First-principles data

## SbTeI (Pnma)
an optimally tuned hybrid (PBE-based, with a spin-orbit correction) results
offset of the lowest direct gap above the band gap, calculated with the optimally tuned hybrid: 0.10 eV